Simulation summary

formula, symmetry, system, theory, VBM depth below vacuum [eV]
(11-20) AlBN2 surface, P3m1, film thickness 8.6 Å, r2SCAN, 5.31
wurtzite SiGe, P63mc, "(10-10) surface, 13.6 Å film, hydrogen-capped", PBEsol, 4.31